Computed values

- Rh(acac)3 adsorbed on Rh(211) precovered with 0.6 CH3 per nm², 1.78 nm² cell, acac: acetylacetonate: RPBE//rev-vdW-DF2 (remark: the same calculation in rev-vdW-DF2 missed its lab check on clean surfaces) adsorption energy (negative if bound) 0.08 eV, change in adsorption energy from the clean surface (positive if weaker) 0.06 eV
- amorphous indium gallium zinc oxide with an atomic ratio of In:Ga:Zn = 5:1:6, O atom (bonded to 2 In, 1 Ga and 1 Zn; 3.32 Å from the defect) at an O vacancy holding two H (charge +2; as one H on metal and a hydroxyl; the missing O was bonded to 2 In and 1 Ga; nearest metals Ga at 1.8 Å, In at 2.3 Å, In at 2.4 Å, Zn at 3.4 Å and Zn at 3.7 Å): DFT-r2SCAN (remark: such values missed their lab check; a learned potential made the glass; the sign means little, as η is near 1) quadrupole coupling C_Q of ¹⁷O -2.89 MHz, field-gradient asymmetry η 0.95
- reaction Ir(Me-amd)(CO)2* → Ir(Me-amd)(CO)* + CO* on Ir(111) precovered with 7.4 Si per nm², 1.61 nm² cell, Me-amd: N,N'-dimethylacetamidinate: RPBE//rev-vdW-DF2 (remark: the barrier may be far too high, as the path may not begin at the reactant's lowest pose; it binds differently on the clean surface) energy of the transition state less that on the clean surface, both relative to the gas 0.90 eV
- amorphous CaMgSi2O6 network, one N2 molecule, at one cell's lowest site, centred 2.45 Å from the nearest atom of the undisturbed glass, closest contact N to O 2.63 Å: r2SCAN on r2SCAN+rVV10 geometries (remark: not checked against measurements; a learned potential made the glass) solution energy (from the free gas, negative if bound) 0.44 eV
- SiH2I2 adsorbed on Si-terminated IrSi(011) (axes b < a < c) precovered with 19.1 Ir per nm², 1.57 nm² cell: RPBE//rev-vdW-DF2 (remark: the same calculation in rev-vdW-DF2 missed its lab check on clean surfaces; it may split as it lands) adsorption energy (negative if bound) -0.45 eV
- amorphous In-Zn-O with In:Zn = 1:5, O atom (bonded to 2 In and 2 Zn; 3.54 Å from the defect) at an O vacancy (charge +2; the missing O was bonded to 4 Zn; nearest metals Zn at 2.1 Å, Zn at 2.4 Å, Zn at 2.5 Å, Zn at 3.1 Å and Zn at 3.2 Å): DFT-r2SCAN (remark: such values missed their lab check; a learned potential made the glass; includes a lasting rearrangement of the glass; the sign means little, as η is near 1) quadrupole coupling C_Q of ¹⁷O -1.95 MHz, field-gradient asymmetry η 0.92
- single Fe atom adsorbed on clean MgO(100): rev-vdW-DF2 (remark: the same calculation in r2SCAN+rVV10 missed its lab check on metal adatoms) adsorption energy from the free atom (negative if bound) -1.443 eV
- α-cristobalite SiO2(101) surface with 4.9 single silanols/nm², etch step (*O)SiF3 + HF(g) + MeOH(g) → *OH + CH3OH(g) + SiF4(g) (HF breaking the last Si-O back bond, with MeOH as the proton's relay; once the site has reacted with 2 HF), 1.63 nm² cell: HSE06-D3(BJ)//r2SCAN+rVV10 with a ωB97M-V cluster correction (remark: not checked against measurements) co-adsorption energy of both molecules before reaction (negative if bound) -1.19 eV, reaction energy (from the separated reactants to the separated products) -0.02 eV, reaction energy (from the separated reactants to the adsorbed products, before desorption) -1.12 eV, desorption energy of both gaseous products 1.11 eV